First-principles data

Calculations on the potassium zirconium sulfide K2ZrS4 in Pbca, no. 61 with r²SCAN + SOC yield a r2SCAN+SOC band gap of 2.23 eV. With r2SCAN, we obtain for intermetallic ScMg5 in Cmmm, no. 65 a closest Mg–Mg contact distance of 3.05 Å and a Sc–Mg nearest-neighbor distance of 3.16 Å. Calculations on elpasolite Cs2KYF6 with HSE06 yield a calculated E_g^dir of 8.77 eV and a bandgap calculated with spin–orbit coupling (SOC) of 8.76 eV. With r2SCAN, we obtain for intermetallic Mg2Ga4Sn in P-1, no. 2 a Bader partial charge averaged over Mg sites of 1.50 e, a Bader partial charge averaged over Ga sites of -0.61 e and a Bader partial charge averaged over Sn sites of -0.57 e. Calculations on In8GaBi6 in R-3 with r²SCAN+rVV10 yield a size of the Bi NMR quadrupolar coupling C_Q of 83.8 MHz and a frequency of the uppermost Bi NQR line of 13.2 MHz. Calculations on Zr2As3Se in P4mm, no. 99 with r2SCAN yield an incompressibility of 116 GPa. Calculations on intermetallic Sr11Au4In9 in Cmmm, no. 65 with r2SCAN yield a DOS at E_F with SOC of 0.40 per eV per atom. With r2SCAN, we obtain for intermetallic GdZnTl in P6_3/mmc, no. 194 an interband part of Im ε(ω) at a photon energy of 3 eV of 14 and an interband part of Im ε(ω) at a photon energy of 5 eV of 8.9.